HSE06 gives an O vacancy with added 2 H near the interface of amorphous Al2O3 on amorphous InGa3Zn2O8 (0.3 Å into the amorphous InGa3Zn2O8 from interface 1) (remark: one site in one model; a metastable level; this method missed its lab check) a (+1/0) charge transition level above the VBM of amorphous InGa3Zn2O8 of 1.40 eV.